{"compound": "zinc blende SiGe(110) surface", "space_group": "No. 216", "system": "7.9 Å film, hydrogen-capped", "method": "optB88-vdW", "remark": "doubtful: it includes the strain energy of another functional's geometry", "excess energy per unit surface area vs. the bulk and free H2 molecules [J m-2]": 0.266}
{"compound": "germanium(001) surface", "space_group": "No. 96", "system": "5.3 Å film, hydrogen-capped", "method": "r2SCAN", "remark": "doubtful: it includes the strain energy of another functional's geometry", "excess energy per unit surface area vs. the bulk and free H2 molecules [J m-2]": 0.418}
{"compound": "SnSi5", "space_group": "I-4m2", "system": "(100) surface, 5.9 Å film, hydrogen-capped", "method": "PBEsol", "excess energy per unit surface area vs. the bulk and free H2 molecules [J m-2]": 0.193}
{"compound": "2H-SiC", "space_group": "P63mc", "system": "(11-20) surface, 9.2 Å film, hydrogen-capped", "method": "PBEsol", "excess energy per unit surface area vs. the bulk and free H2 molecules [J m-2]": 0.001}
{"compound": "Si3GeSn2", "space_group": "I-4m2", "system": "(100) surface, 4.1 Å film, hydrogen-capped", "method": "PW91", "remark": "doubtful: it includes the strain energy of another functional's geometry", "excess energy per unit surface area vs. the bulk and free H2 molecules [J m-2]": 0.135}
{"compound": "Ge2Si(100) surface", "space_group": "No. 31", "system": "5.9 Å film, hydrogen-capped", "method": "RPBE", "remark": "doubtful: it includes the strain energy of another functional's geometry", "excess energy per unit surface area vs. the bulk and free H2 molecules [J m-2]": 0.258}
{"compound": "diamond cubic Si", "space_group": "Fd-3m", "system": "(111) surface, 9.4 Å film, hydrogen-capped", "method": "r2SCAN", "excess energy per unit surface area vs. the bulk and free H2 molecules [J m-2]": 0.122}
{"compound": "SiSn(11-20) surface", "space_group": "No. 156", "system": "8.5 Å film, hydrogen-capped", "method": "SevenNet-0 (machine-learned potential)", "excess energy per unit surface area vs. the bulk and free H2 molecules [J m-2]": 0.063}
{"compound": "SnSi2Ge3", "space_group": "P3m1", "system": "(11-20) surface, 8.1 Å film, hydrogen-capped", "method": "r2SCAN", "remark": "doubtful: it includes the strain energy of another functional's geometry", "excess energy per unit surface area vs. the bulk and free H2 molecules [J m-2]": 0.195}
{"compound": "SnSiGe2(100) surface", "space_group": "No. 12", "system": "13.7 Å film, hydrogen-capped", "method": "PBE", "excess energy per unit surface area vs. the bulk and free H2 molecules [J m-2]": 0.269}
{"compound": "alpha-tin(110) surface", "system": "11.7 Å film, hydrogen-capped", "method": "MACE-MPA-0 (machine-learned potential)", "excess energy per unit surface area vs. the bulk and free H2 molecules [J m-2]": 0.357}
{"compound": "Ge3Si(11-20) surface", "space_group": "No. 156", "system": "7.9 Å film, hydrogen-capped", "method": "PBEsol", "excess energy per unit surface area vs. the bulk and free H2 molecules [J m-2]": 0.314}
{"compound": "SnSi3(11-20) surface", "space_group": "No. 156", "system": "4.0 Å film, hydrogen-capped", "method": "LDA", "remark": "doubtful: it includes the strain energy of another functional's geometry", "excess energy per unit surface area vs. the bulk and free H2 molecules [J m-2]": 0.042}
{"compound": "Ge2Si3(001) surface", "space_group": "No. 12", "system": "10.6 Å film, hydrogen-capped", "method": "AM05", "remark": "doubtful: it includes the strain energy of another functional's geometry", "excess energy per unit surface area vs. the bulk and free H2 molecules [J m-2]": 0.317}
{"compound": "Sn2GeSi(11-20) surface", "space_group": "No. 160", "system": "8.7 Å film, hydrogen-capped", "method": "PET-OMAD-S (machine-learned potential)", "excess energy per unit surface area vs. the bulk and free H2 molecules [J m-2]": 0.358}
{"compound": "SnGeSi(100) surface", "space_group": "No. 44", "system": "4.1 Å film, hydrogen-capped", "method": "PET-OMat-S (machine-learned potential)", "excess energy per unit surface area vs. the bulk and free H2 molecules [J m-2]": 0.208}
{"compound": "SnGe(0001) surface", "space_group": "No. 166", "system": "14.4 Å film, hydrogen-capped", "method": "PET-OMat-S (machine-learned potential)", "excess energy per unit surface area vs. the bulk and free H2 molecules [J m-2]": 0.360}
{"compound": "SnGe3(001) surface", "space_group": "No. 12", "system": "14.3 Å film, hydrogen-capped", "method": "PBE+D3(BJ)", "remark": "doubtful: it includes the strain energy of another functional's geometry", "excess energy per unit surface area vs. the bulk and free H2 molecules [J m-2]": 0.775}
{"compound": "lonsdaleite (C)", "space_group": "P63/mmc", "system": "(0001) surface, 6.2 Å film, hydrogen-capped", "method": "PET-OMat-S (machine-learned potential)", "excess energy per unit surface area vs. the bulk and free H2 molecules [J m-2]": -1.136}
{"compound": "GeSi3", "space_group": "P3m1", "system": "(11-20) surface, 11.7 Å film, hydrogen-capped", "method": "MACE-MPA-0 (machine-learned potential)", "excess energy per unit surface area vs. the bulk and free H2 molecules [J m-2]": 0.081}
{"compound": "SnGe4Si(11-20) surface", "space_group": "No. 156", "system": "8.2 Å film, hydrogen-capped", "method": "r2SCAN", "remark": "doubtful: it includes the strain energy of another functional's geometry", "excess energy per unit surface area vs. the bulk and free H2 molecules [J m-2]": 0.264}
{"compound": "Si3Ge2Sn(100) surface", "space_group": "No. 44", "system": "8.0 Å film, hydrogen-capped", "method": "PBEsol", "excess energy per unit surface area vs. the bulk and free H2 molecules [J m-2]": 0.246}